Relaxed structures from a DFT study of interstitial Pd in Al8SbAs7 (F-43m)

They can include metastable forms and reference structures, such as a clean host or a free molecule. Learned potentials proposed many of the starting structures, and made any amorphous part.

A periodic cell (Al32As28PdSb4, charge +2, atomic moments summing to 1.1 μB), relaxed in r2SCAN with forces of up to 0.14 eV/Å left:
65
Lattice="0 11.485 0 -11.485 0 0 0 0 11.485" pbc="T T T"
As -8.631 2.83 0.008
As -2.854 2.84 0.018
As -0.017 5.713 0.015
As -8.78 8.66 0.029
Sb -11.48 11.458 0.015
As -5.737 11.482 0.008
Pd -6.751 7.619 1.021
Al -4.323 1.42 1.438
Al -1.436 4.293 1.441
Al -10 1.472 1.514
Al -7.265 4.163 1.537
Al -10.124 7.141 1.471
Al -4.232 7.265 1.516
Al -1.487 9.954 1.499
Al -7.183 10.122 1.455
As -2.826 0.027 2.843
As -5.735 2.83 2.904
As -0.002 2.869 2.881
As -2.911 5.702 2.88
As -8.591 5.757 2.864
As -0.021 8.594 2.908
As -8.643 11.462 2.915
As -5.754 8.658 3.052
Al -9.972 4.234 4.245
Al -1.408 1.428 4.323
Al -7.241 1.472 4.272
Al -4.33 4.277 4.342
Al -1.514 7.212 4.259
Al -10.075 10.024 4.347
Al -4.121 10.056 4.281
Al -7.198 7.141 4.396
As -2.864 2.849 5.742
Sb -11.472 5.723 5.74
Sb -5.743 11.461 5.75
As -8.608 2.869 5.759
As -5.743 5.713 5.774
As -8.636 8.594 5.777
As -2.86 8.59 5.769
As -0.003 11.474 5.759
Al -10.051 1.428 7.165
Al -4.216 1.463 7.238
Al -1.465 4.217 7.222
Al -7.169 4.294 7.194
Al -4.321 7.158 7.176
Al -7.225 9.954 7.242
Al -1.425 10.042 7.184
Al -9.988 7.211 7.27
As -8.57 0.027 8.581
As -11.469 2.85 8.62
As -5.745 2.839 8.61
As -2.817 5.764 8.573
As -5.725 8.595 8.63
As -0.012 8.589 8.618
As -2.869 11.448 8.628
As -8.607 5.704 8.67
Al -4.099 4.167 9.855
Al -10.008 10.056 9.877
Al -1.48 1.464 9.975
Al -7.242 7.265 9.993
Al -7.166 1.421 10.079
Al -10.069 4.277 10.087
Al -1.42 7.157 10.079
Al -4.316 10.038 10.073
Sb -5.685 5.501 11.447
As -2.873 8.595 11.483

A periodic cell (Al32As28PdSb4, charge +1, atomic moments summing to 0.7 μB), relaxed in r2SCAN with forces of up to 0.16 eV/Å left:
65
Lattice="0 11.485 0 -11.485 0 0 0 0 11.485" pbc="T T T"
As -5.733 0.001 0.014
Sb -0.006 0.006 0.009
As -8.619 2.885 0.024
As -2.875 2.899 0.032
As -11.477 5.743 0.021
Sb -5.751 5.749 0.048
As -8.619 8.617 0.037
As -2.843 8.575 0.053
Al -4.294 1.441 1.449
Al -9.996 1.505 1.514
Al -7.235 4.245 1.53
Al -1.428 4.328 1.457
Al -10.057 7.172 1.458
Al -4.26 7.236 1.543
Al -1.48 9.992 1.523
Al -7.187 10.061 1.451
As -8.618 0 2.903
As -2.86 0.011 2.888
As -5.736 2.855 2.899
As 0 2.885 2.884
As -2.874 5.74 2.897
As -8.609 5.753 2.888
As -11.48 8.61 2.894
As -5.746 8.649 2.9
Al -1.413 1.435 4.319
Al -7.271 1.538 4.284
Al -9.995 4.267 4.261
Al -4.318 4.318 4.321
Al -7.171 7.181 4.314
Al -1.493 7.232 4.268
Al -4.207 9.987 4.277
Al -10.069 10.052 4.329
As -2.848 2.892 5.729
As -5.74 5.759 5.739
As -8.655 8.575 5.735
Sb -5.76 11.469 5.748
As -11.48 0.007 5.762
As -8.623 2.908 5.777
Sb -0.008 5.739 5.755
As -2.865 8.605 5.772
Al -10.05 1.446 7.181
Al -4.244 1.611 7.242
Al -7.194 4.375 7.179
Al -4.298 7.15 7.184
Al -7.275 9.886 7.224
Al -1.432 10.052 7.175
Al -1.482 4.253 7.26
Al -10.028 7.23 7.265
As -8.589 0.012 8.618
As -0.001 2.861 8.635
As -5.744 2.995 8.63
As -8.648 5.744 8.638
As -2.839 5.767 8.632
As 0 8.643 8.637
Pd -5.669 11.402 8.551
As -2.892 11.469 8.634
As -5.748 8.523 8.651
Al -1.516 1.525 10.025
Al -4.221 4.315 10.032
Al -7.275 7.201 10.043
Al -9.974 9.998 10.021
Al -7.164 1.506 10.077
Al -10.066 4.307 10.076
Al -1.402 7.18 10.074
Al -4.279 9.953 10.13

A periodic cell (Al32As28PdSb4), relaxed in r2SCAN:
65
Lattice="0 11.485 0 -11.485 0 0 0 0 11.485" pbc="T T T"
As -8.597 8.584 0.005
Al -4.311 1.416 1.419
Al -1.435 4.282 1.428
Al -10.053 7.149 1.423
Pd -4.45 9.838 1.44
Al -7.138 10.002 1.449
Al -9.984 1.453 1.491
Al -7.226 4.219 1.483
Al -4.26 7.229 1.505
Al -1.491 9.954 1.474
As -2.837 0.01 2.88
As -5.74 2.841 2.869
As -0.008 2.831 2.861
As -8.644 5.684 2.861
As -2.869 5.714 2.864
As -11.484 8.58 2.865
As -8.601 11.445 2.866
As -5.863 8.461 3.004
Al -7.236 1.459 4.247
Al -1.491 7.199 4.247
Al -4.27 9.933 4.222
Al -1.407 1.421 4.338
Al -10.008 4.196 4.251
Al -4.313 4.283 4.299
Al -10.052 10.019 4.297
Al -7.282 7.036 4.399
As -8.617 2.831 5.745
As -2.88 2.839 5.731
Sb 0.001 5.708 5.74
As -2.872 8.581 5.735
As -11.482 11.444 5.74
Sb -5.735 11.451 5.728
As -5.746 5.685 5.763
As -8.637 8.58 5.756
Al -10.061 1.394 7.168
Al -4.251 1.454 7.231
Al -1.493 4.205 7.221
Al -7.181 4.262 7.182
Al -4.316 7.149 7.168
Al -10 7.194 7.245
Al -7.223 9.956 7.227
Al -1.437 10.016 7.168
As -11.48 2.837 8.606
As -5.746 2.838 8.61
As -8.614 5.7 8.614
As -2.879 5.695 8.589
As -5.735 8.584 8.617
As 0 8.581 8.608
As -8.626 11.444 8.594
As -2.867 11.45 8.606
Al -7.229 1.43 10.001
Al -1.491 1.46 9.983
Al -4.255 4.218 9.996
Al -10.053 4.27 10.05
Al -1.388 7.073 9.99
Al -7.237 7.2 9.987
Al -9.988 9.952 10
Al -4.3 10.021 10.056
As -5.769 0.047 11.419
As -2.785 8.536 11.396
As -8.618 2.843 11.476
As -2.862 2.846 11.478
As -11.474 5.698 11.481
Sb -5.738 5.726 11.483
Sb -11.479 11.46 11.477

A periodic cell (Al32As28PdSb4), relaxed in r2SCAN with forces of up to 0.17 eV/Å left:
65
Lattice="0 11.485 0 -11.485 0 0 0 0 11.485" pbc="T T T"
Sb -0.022 0.023 0.002
Sb -5.784 5.756 0.007
Al -4.326 1.422 1.41
Al -1.438 4.314 1.398
Al -10.063 7.169 1.393
Al -7.182 10.055 1.402
Al -10.001 1.507 1.484
Al -7.265 4.245 1.486
Al -4.246 7.24 1.465
Al -1.507 9.98 1.467
As -8.619 -0.001 2.843
As -2.879 0.011 2.833
As -5.749 2.871 2.844
As -2.877 5.733 2.836
As -11.47 8.617 2.828
As -5.768 8.61 2.829
As -0.02 2.881 2.856
As -8.637 5.751 2.857
Al -7.263 1.512 4.224
Al -10.008 4.251 4.228
Al -1.509 7.258 4.193
Al -4.344 10.067 4.165
Al -1.44 1.423 4.29
Al -4.317 4.308 4.28
Al -7.174 7.167 4.285
Al -10.058 10.056 4.28
As -2.922 8.704 5.584
Sb -5.783 0.028 5.73
As -8.632 2.887 5.727
As -2.88 2.865 5.704
As -5.733 5.744 5.712
Sb -0.014 5.757 5.728
As -8.607 8.617 5.694
As -0.002 11.481 5.714
Al -10.063 1.428 7.147
Al -7.169 4.315 7.145
Al -1.435 10.037 7.143
Al -4.246 1.488 7.213
Al -1.526 4.233 7.236
Al -4.298 7.172 7.155
Al -9.963 7.252 7.219
Al -7.246 9.981 7.214
Pd -1.768 7.4 7.446
As -8.615 0.009 8.586
As -5.774 2.843 8.586
As -11.48 2.865 8.588
As -8.608 5.728 8.587
As -5.737 8.614 8.581
As -11.373 8.685 8.631
As -2.87 11.47 8.582
As -2.973 5.588 8.691
Al -7.19 1.419 10.033
Al -1.504 1.491 9.957
Al -10.056 4.305 10.026
Al -7.24 7.241 9.954
Al -1.449 7.161 10.008
Al -4.314 10.049 10.023
Al -9.952 10.061 10.041
Al -4.362 4.161 10.068
As -0.004 5.739 11.445
As -2.873 8.61 11.444
As -2.879 2.847 11.483
As -8.622 2.867 11.458
As -8.608 8.612 11.471
As -5.748 11.48 11.455

A periodic cell (Al32As28PdSb4, charge -1, atomic moments summing to 0.3 μB), relaxed in r2SCAN with forces of up to 0.16 eV/Å left:
65
Lattice="0 11.485 0 -11.485 0 0 0 0 11.485" pbc="T T T"
Sb -5.747 5.716 0.007
Sb -0.007 11.458 0.02
Al -4.362 1.347 1.391
Al -1.389 4.317 1.407
Al -10.062 7.169 1.43
Al -7.205 10.02 1.429
Al -9.963 1.474 1.493
Al -7.274 4.227 1.493
Al -4.259 7.239 1.493
Al -1.511 9.927 1.496
Pd -3.16 3.1 2.646
As -11.426 2.878 2.844
As -2.905 11.407 2.837
As -5.826 2.841 2.881
As -8.628 5.751 2.861
As -2.868 5.793 2.877
As -11.474 8.591 2.876
As -5.776 8.599 2.86
As -8.623 11.443 2.869
Al -1.548 1.518 4.203
Al -9.962 4.227 4.248
Al -4.258 9.939 4.244
Al -7.273 1.456 4.264
Al -7.221 7.189 4.297
Al -1.487 7.236 4.269
Al -10.094 10.06 4.308
Al -4.368 4.335 4.382
As -0.075 0.046 5.676
Sb -0.006 5.703 5.749
As -8.652 8.62 5.729
Sb -5.737 11.467 5.744
As -8.62 2.851 5.763
As -2.906 2.883 5.799
As -5.802 5.768 5.76
As -2.877 8.597 5.76
Al -10.092 1.412 7.146
Al -1.444 10.059 7.149
Al -7.206 4.292 7.188
Al -10.007 7.223 7.231
Al -4.327 7.174 7.181
Al -7.259 9.978 7.226
Al -4.257 1.479 7.268
Al -1.512 4.227 7.278
As -11.475 2.846 8.613
As -5.775 2.86 8.61
As -8.629 5.731 8.615
As -2.893 5.752 8.611
As -5.762 8.599 8.606
As -0.019 8.617 8.588
As -2.88 11.447 8.612
As -8.649 11.476 8.587
Al -7.219 1.422 10.02
Al -1.486 1.452 9.97
Al -4.258 4.227 9.972
Al -10.065 4.291 10.038
Al -7.242 7.213 9.994
Al -1.458 7.184 10.024
Al -10.008 9.975 9.982
Al -4.328 10.025 10.034
As -2.867 2.841 11.418
As -0.003 5.76 11.449
As -5.796 11.449 11.442
As -8.63 2.861 11.454
As -8.628 8.594 11.474
As -2.893 8.597 11.454

A periodic cell (Al32As28PdSb4, charge -1, atomic moments summing to 0.3 μB), relaxed in r2SCAN with forces of up to 0.11 eV/Å left:
65
Lattice="0 11.485 0 -11.485 0 0 0 0 11.485" pbc="T T T"
As -5.769 0.029 0.024
As -0.022 5.771 0.018
Al -4.328 1.494 1.436
Al -1.446 4.304 1.444
Al -10.045 7.197 1.443
Al -4.386 7.197 1.448
Al -7.236 10.068 1.437
Al -9.986 1.504 1.493
Al -7.253 4.247 1.493
Al -1.465 10.139 1.451
Pd -2.459 8.202 2.465
As -2.851 0.135 2.843
As -5.856 8.602 2.828
As -8.63 0.025 2.887
As -11.477 2.876 2.859
As -5.761 2.894 2.881
As -8.613 5.749 2.861
As -2.893 5.658 2.893
As -11.394 8.654 2.887
Al -4.035 9.789 4.035
Al -9.937 4.203 4.221
Al -7.183 1.446 4.263
Al -1.44 1.49 4.322
Al -4.344 4.311 4.341
Al -7.218 7.194 4.314
Al -10.055 10.091 4.345
Al -1.442 7.203 4.388
Sb -5.602 11.356 5.598
As -8.571 2.841 5.743
As -0.027 0.03 5.765
As -2.884 2.892 5.757
Sb -11.41 5.675 5.758
As -5.761 5.777 5.758
As -8.623 8.636 5.752
As -2.828 8.603 5.856
Al -10.049 1.447 7.178
Al -4.265 1.444 7.18
Al -1.496 4.249 7.244
Al -7.178 4.311 7.178
Al -9.98 7.243 7.241
Al -4.318 7.194 7.214
Al -7.185 10.022 7.178
Al -1.438 10.072 7.234
As -8.576 0.016 8.573
As -2.887 0.025 8.629
As -5.745 2.839 8.568
As -11.473 2.887 8.619
As -8.619 5.739 8.617
As -2.863 5.75 8.608
As -11.477 8.61 8.609
As -5.757 8.638 8.618
Al -4.225 4.205 9.933
Al -9.941 9.971 9.935
Al -7.183 1.446 10.046
Al -1.493 1.508 9.982
Al -7.241 7.243 9.976
Al -1.447 7.196 10.044
Al -10.073 4.335 10.068
Al -4.35 10.092 10.05
Sb -11.415 0.02 11.41
Sb -5.762 5.674 11.41
As -2.896 8.65 11.394
As -8.626 2.885 11.469
As -2.862 2.879 11.472
As -8.611 8.612 11.47

A periodic cell (Al32As28PdSb4, charge +2, atomic moments summing to 1.1 μB), relaxed in r2SCAN with forces of up to 0.10 eV/Å left:
65
Lattice="0 11.485 0 -11.485 0 0 0 0 11.485" pbc="T T T"
As -3.046 2.925 0.025
Sb -5.746 5.726 0.006
As -0.005 5.747 0.002
As -8.606 8.59 0.011
As -2.899 8.579 0.002
As -5.77 11.464 0.008
Pd -0.995 1.901 0.993
Al -10.075 7.171 1.431
Al -7.189 10.044 1.434
Al -4.391 1.404 1.465
Al -9.983 1.529 1.509
Al -7.237 4.219 1.49
Al -1.454 4.394 1.452
Al -4.269 7.222 1.508
Al -1.535 9.912 1.533
As -8.577 5.777 2.835
As -2.862 0.019 2.859
As -5.774 2.857 2.902
As -2.914 5.73 2.912
As -5.756 8.619 2.874
As -0.005 8.579 2.897
As -8.664 11.452 2.874
As -0.026 2.925 3.045
Al -4.242 9.983 4.239
Al -7.266 1.475 4.254
Al -9.875 4.32 4.271
Al -4.343 4.286 4.341
Al -7.161 7.178 4.317
Al -1.509 7.222 4.268
Al -10.085 10.027 4.335
Al -1.467 1.404 4.389
Sb -0.008 5.725 5.744
As -8.618 8.6 5.735
Sb -5.737 11.473 5.736
As -8.613 2.855 5.761
As -2.904 2.857 5.771
As -5.755 5.738 5.753
As -2.877 8.619 5.753
As -0.011 11.464 5.768
Al -10.072 1.423 7.169
Al -1.492 4.219 7.235
Al -7.179 4.306 7.177
Al -9.969 7.214 7.232
Al -4.32 7.177 7.16
Al -7.218 9.966 7.216
Al -1.437 10.043 7.186
Al -4.255 1.476 7.264
As -8.57 0.028 8.567
As -11.478 2.859 8.622
As -5.764 2.855 8.611
As -8.623 5.712 8.621
As -2.838 5.776 8.575
As -5.737 8.6 8.616
As -0.014 8.59 8.603
As -2.876 11.451 8.662
Al -9.853 9.918 9.85
Al -4.273 4.319 9.873
Al -1.511 1.529 9.981
Al -7.234 7.213 9.967
Al -7.172 1.423 10.07
Al -10.069 4.301 10.067
Al -1.434 7.171 10.072
Al -4.337 10.027 10.082
Sb -11.441 11.248 11.44
As -8.624 2.859 11.476

A periodic cell (Al32As28PdSb4), relaxed in r2SCAN with forces of up to 0.14 eV/Å left:
65
Lattice="0 11.485 0 -11.485 0 0 0 0 11.485" pbc="T T T"
Sb -0.005 0.002 0.003
Sb -5.762 5.754 0.013
Al -4.387 1.377 1.38
Al -1.378 4.385 1.376
Al -10.038 7.174 1.426
Al -7.177 10.037 1.427
Al -9.976 1.484 1.483
Al -7.257 4.246 1.491
Al -4.255 7.251 1.488
Al -1.488 9.972 1.485
Pd -2.514 2.508 2.513
As -5.776 2.844 2.847
As -2.845 5.776 2.842
As -11.407 2.892 2.874
As -8.615 5.75 2.873
As -11.468 8.603 2.861
As -5.755 8.611 2.872
As -2.887 11.404 2.886
As -8.606 11.467 2.861
Al -4.247 4.245 4.244
Al -7.256 1.487 4.253
Al -9.983 4.281 4.283
Al -7.151 7.144 4.306
Al -1.491 7.251 4.252
Al -10.028 10.023 4.295
Al -4.286 9.975 4.283
Al -1.382 1.376 4.386
As -5.698 5.696 5.696
As -8.593 8.589 5.728
Sb -5.759 0.009 5.755
As -2.85 2.843 5.773
As -8.616 2.872 5.752
Sb -0.016 5.754 5.758
As -2.875 8.611 5.751
As -11.44 11.437 5.759
Al -7.15 4.305 7.148
Al -4.309 7.144 7.148
Al -10.039 1.423 7.175
Al -9.983 7.234 7.235
Al -7.238 9.975 7.235
Al -1.43 10.037 7.174
Al -4.256 1.486 7.252
Al -1.494 4.246 7.253
As -11.468 2.86 8.602
As -5.754 2.871 8.613
As -8.593 5.729 8.589
As -2.876 5.75 8.612
As -11.482 8.613 8.611
As -5.73 8.589 8.591
As -8.614 11.477 8.611
As -2.864 11.467 8.604
Al -7.178 1.422 10.036
Al -1.486 1.484 9.974
Al -10.027 4.294 10.024
Al -4.286 4.281 9.981
Al -7.239 7.234 9.98
Al -1.429 7.173 10.036
Al -9.999 9.994 9.996
Al -4.298 10.023 10.025
As -2.877 2.892 11.405
As -11.436 5.763 11.434
As -5.761 11.437 11.437
As -8.605 2.859 11.464
As -8.613 8.614 11.479
As -2.864 8.602 11.465

A periodic cell (Al32As28PdSb4), relaxed in r2SCAN with forces of up to 0.14 eV/Å left:
65
Lattice="0 11.485 0 -11.485 0 0 0 0 11.485" pbc="T T T"
As -2.874 2.855 0.015
As -8.629 8.61 0.016
Al -4.317 1.411 1.434
Al -1.426 4.298 1.424
Al -10.074 7.166 1.434
Al -4.169 7.314 1.422
Al -7.185 10.058 1.424
Al -9.981 1.501 1.498
Al -7.236 4.247 1.499
Al -1.469 10.014 1.497
Pd -5.624 5.835 2.812
As -5.73 8.647 2.85
As -2.867 0.001 2.873
As -5.744 2.825 2.884
As -0.012 2.858 2.87
As -8.66 5.737 2.881
As -2.834 5.752 2.851
As -11.483 8.616 2.873
As -8.625 11.47 2.872
Al -1.43 1.418 4.309
Al -7.258 1.472 4.259
Al -10.012 4.226 4.259
Al -4.292 4.279 4.33
Al -7.198 7.182 4.322
Al -1.494 7.246 4.256
Al -10.061 10.048 4.311
Al -4.237 9.989 4.254
As -2.853 2.858 5.747
Sb -0.006 5.74 5.746
As -8.617 8.623 5.743
Sb -5.742 11.477 5.744
As 0.001 11.48 5.744
As -8.622 2.862 5.755
As -5.752 5.728 5.768
As -2.877 8.607 5.759
Al -10.058 1.423 7.18
Al -4.253 1.494 7.236
Al -1.491 4.247 7.246
Al -7.186 4.296 7.188
Al -9.986 7.229 7.235
Al -4.318 7.165 7.182
Al -7.234 9.989 7.243
Al -1.432 10.05 7.171
As -8.612 0.003 8.615
As -2.869 -0.001 8.603
As -11.477 2.869 8.617
As -5.75 2.863 8.619
As -8.619 5.731 8.619
As -2.874 5.741 8.615
As -11.482 8.614 8.602
As -5.742 8.608 8.616
Al -1.498 1.494 9.988
Al -4.234 4.224 9.989
Al -7.261 7.249 9.989
Al -1.415 7.162 10.031
Al -9.988 9.985 9.988
Al -4.32 10.066 10.033
Al -7.176 1.427 10.056
Al -10.054 4.305 10.057
Sb -5.72 5.764 11.443
As -2.81 8.67 11.423
Sb -11.466 0.016 11.474
As -8.605 2.875 11.48
As -0.003 5.734 11.476
As -5.747 11.48 11.477

A periodic cell (Al64As56PdSb8, charge +1, atomic moments summing to 0.6 μB), relaxed in r2SCAN:
129
Lattice="-11.485 0 11.485 0 11.485 11.485 -11.485 11.485 0" pbc="T T T"
As -2.875 2.881 0.014
Sb -5.761 5.758 0.021
Sb -11.478 11.485 0.015
As -2.904 0.049 2.896
As -5.747 2.892 2.879
As -8.637 5.776 2.894
Al -4.301 4.323 4.307
Al -7.114 7.187 4.29
Al -10.018 10.173 4.313
Al -12.915 12.952 4.314
Pd -10.493 7.751 4.783
Sb -5.742 0.006 5.749
As -8.603 2.862 5.747
As -2.871 2.891 5.74
As -5.729 5.745 5.741
As -14.356 8.619 5.746
As -8.428 8.725 5.731
As -11.488 11.526 5.745
Sb -5.751 11.491 5.74
Al -7.168 4.313 7.162
Al -10.002 7.248 7.223
Al -4.304 7.183 7.167
Al -12.906 10.059 7.16
Al -15.727 12.988 7.232
Al -10.061 12.95 7.172
Al -12.981 15.752 7.239
Al -7.197 10.059 7.371
As -8.618 0.017 8.624
As -11.47 2.852 8.649
As -5.743 2.879 8.607
As -8.614 5.753 8.58
As -2.874 5.762 8.616
As -17.22 8.631 8.614
As -11.484 8.616 8.602
As -5.713 8.61 8.642
As -14.347 11.485 8.6
As -2.868 11.482 8.614
As -11.484 14.371 8.614
As -5.75 14.368 8.618
As -14.395 5.788 8.665
As -8.637 11.537 8.651
Al -10.047 4.334 10.05
Al -7.247 7.238 9.99
Al -9.998 9.989 10
Al -15.786 10.07 10.044
Al -18.653 12.931 10.05
Al -12.978 12.984 9.982
Al -15.733 15.74 9.988
Al -10.05 15.802 10.04
Al -12.911 18.668 10.047
Al -12.907 7.198 10.069
Al -4.31 10.071 10.062
Al -7.172 12.947 10.078
As -8.604 2.894 11.47
Sb -5.748 5.745 11.482
As -11.478 5.757 11.482
As -20.082 8.624 11.473
As -14.346 8.639 11.478
As -8.612 8.619 11.489
As -2.886 8.616 11.465
As -17.218 11.499 11.476
Sb -11.491 11.487 11.48
As -5.745 11.497 11.489
As -14.357 14.358 11.481
As -8.617 14.378 11.489
As -11.487 17.219 11.465
Al -12.912 4.327 12.912
Al -10.052 7.187 12.92
Al -18.644 10.062 12.898
Al -7.171 10.058 12.916
Al -15.793 12.927 12.915
Al -4.332 12.945 12.921
Al -12.912 15.792 12.904
Al -10.046 18.657 12.861
Al -15.711 7.245 12.963
Al -12.981 10.008 12.994
Al -21.478 13.017 12.967
Al -9.982 12.97 12.966
Al -18.722 15.743 12.992
Al -7.256 15.75 13.002
Al -15.741 18.73 12.975
Al -13.08 21.544 12.956
As -11.513 20.143 14.199
As -17.204 8.63 14.328
As -20.074 11.521 14.317
As -11.49 14.339 14.333
As -14.353 17.228 14.332
As -11.489 2.893 14.354
As -14.349 5.747 14.35
As -8.611 5.764 14.359
As -11.479 8.624 14.357
As -5.746 8.62 14.355
As -14.362 11.507 14.369
As -8.611 11.479 14.352
As -17.209 14.369 14.361
Al -12.974 7.244 15.73
Al -15.728 9.993 15.737
Al -18.721 13.005 15.738
Al -7.231 12.974 15.728
Al -9.991 15.689 15.724
Al -21.473 15.752 15.731
Al -15.742 21.478 15.741
Al -10.048 10.057 15.795
Al -12.906 12.92 15.801
Al -15.786 15.815 15.8
Al -18.657 18.672 15.799
Al -12.999 18.699 15.755
Sb -11.485 5.752 17.228
As -14.351 8.62 17.232
As -8.61 8.623 17.225
As -11.479 11.488 17.227
As -20.098 14.375 17.233
As -14.356 14.362 17.23
As -17.221 17.24 17.227
Sb -11.577 17.045 17.265
Al -12.912 10.059 18.657
Al -10.051 12.916 18.657
Al -15.74 12.982 18.742
Al -18.654 15.811 18.656
Al -21.471 18.729 18.717
Al -15.806 18.681 18.657
Al -18.728 21.489 18.728
Al -13.074 15.679 18.88
As -11.487 8.619 20.095
As -20.094 17.229 20.093
Al -12.992 12.972 21.499
Al -15.758 15.74 21.507
Al -18.712 18.727 21.462
Al -21.478 21.477 21.474

A periodic cell (Al64As56PdSb8), relaxed in r2SCAN:
129
Lattice="-11.485 0 11.485 0 11.485 11.485 -11.485 11.485 0" pbc="T T T"
As -2.87 2.871 0.006
As -2.869 0.007 2.87
As -5.738 2.873 2.871
As -0.005 2.872 2.871
As -8.614 5.749 2.872
As -2.872 5.737 2.873
As -11.477 8.614 2.87
As -5.749 8.614 2.872
As -8.615 11.477 2.871
Al -4.311 4.312 4.311
Al -7.175 7.177 4.313
Al -10.055 10.056 4.312
Al -12.917 12.92 4.31
As -8.614 2.873 5.75
As -2.871 2.873 5.738
Sb -11.486 5.745 5.746
As -5.743 5.743 5.743
As -14.353 8.619 5.743
As -8.615 8.615 5.74
As -2.872 8.614 5.749
As -11.487 11.487 5.744
Sb -5.745 11.487 5.746
As -8.618 14.354 5.744
Al -7.175 4.315 7.175
Al -9.991 7.241 7.24
Al -4.313 7.177 7.175
Al -7.239 9.993 7.24
Al -12.917 10.056 7.176
Al -10.054 12.919 7.176
Al -15.74 12.983 7.234
Al -12.98 15.743 7.233
As -11.477 2.87 8.615
As -5.75 2.873 8.615
As -14.352 5.743 8.62
As -8.615 5.739 8.616
As -2.873 5.75 8.615
As -11.491 8.617 8.617
As -5.739 8.615 8.615
As -14.349 11.495 8.614
As -8.617 11.492 8.617
As -2.87 11.477 8.616
As -11.495 14.349 8.614
As -5.743 14.353 8.619
As -17.104 8.68 8.69
As -8.682 17.099 8.689
Al -7.239 7.241 9.992
Al -9.995 9.996 9.995
Al -18.664 12.917 10.046
Al -12.986 12.986 9.996
Al -15.737 15.738 9.991
Al -12.916 18.665 10.047
Al -10.055 4.313 10.055
Al -12.916 7.177 10.055
Al -15.739 10.127 10.125
Al -4.312 10.056 10.055
Al -7.175 12.919 10.055
Al -10.126 15.74 10.125
Sb -11.482 -0.001 11.483
As -8.614 2.87 11.478
As -11.486 5.743 11.487
Sb -5.745 5.746 11.487
As -14.349 8.614 11.495
As -8.617 8.617 11.492
As -2.87 8.614 11.478
As -17.237 11.506 11.506
Sb -11.49 11.49 11.489
As -5.744 11.487 11.487
As -14.363 14.362 11.496
As -8.614 14.35 11.495
As -11.507 17.236 11.507
Al -12.918 4.312 12.918
Al -10.054 7.177 12.917
Al -18.664 10.048 12.916
Al -7.176 10.056 12.917
Al -15.801 12.932 12.93
Al -4.309 12.92 12.917
Al -12.933 15.803 12.932
Al -10.047 18.664 12.915
Al -15.74 7.233 12.981
Al -12.986 10 12.984
Al -21.476 12.98 12.979
Al -9.997 12.987 12.985
Al -18.727 15.737 12.977
Al -7.233 15.742 12.979
Al -15.735 18.729 12.978
Al -12.977 21.478 12.978
As -11.497 8.614 14.348
As -8.615 11.496 14.348
As -8.618 5.744 14.354
As -5.743 8.62 14.355
As -14.363 11.497 14.362
As -17.231 14.364 14.364
As -11.497 14.363 14.363
As -14.365 17.232 14.365
Al -12.98 7.233 15.741
Al -15.737 9.992 15.737
Al -10.129 10.129 15.734
Al -18.728 12.978 15.735
Al -7.234 12.982 15.739
Al -21.479 15.734 15.733
Al -9.99 15.738 15.737
Al -12.977 18.729 15.736
Al -15.73 21.482 15.73
Al -12.931 12.933 15.801
Al -15.79 15.789 15.789
Al -18.677 18.68 15.784
As -8.691 8.687 17.1
As -11.507 11.507 17.237
As -14.364 14.364 17.231
Sb -22.957 17.232 17.233
As -17.223 17.221 17.225
Sb -17.228 22.962 17.229
Al -12.916 10.047 18.665
Al -10.046 12.917 18.663
Al -15.734 12.978 18.728
Al -12.976 15.736 18.728
Al -18.677 15.782 18.678
Al -21.453 18.724 18.725
Al -15.78 18.678 18.677
Al -18.72 21.455 18.719
Pd -18.844 18.832 18.829
As -22.964 20.093 20.096
As -20.093 22.964 20.093
Al -12.978 12.98 21.477
Al -15.732 15.733 21.479
Al -18.725 18.723 21.455
Al -21.472 21.474 21.472
Sb -17.231 17.232 22.959
As -20.095 20.094 22.964
